Simulation summary

PBE run on Mn2CoAu (#123), +5.4% [110]/[001] shear strain (remark: not the ground state) finished: electronic DOS in a window of about ±0.2 eV centered on the Fermi energy = 0.489 states/eV per atom, mean Fermi velocity ⟨vF⟩ = 4.766 10⁵ m/s, spin polarization around the Fermi energy = -18.75 %, largest local magnetic moment (spin contribution) = 3.501 μB
PBEsol run on In2CuSn (C2/m) finished: electronic DOS in a window of about ±0.2 eV centered on the Fermi energy = 0.389 states/eV per atom, mean Fermi velocity ⟨vF⟩ = 11.11 10⁵ m/s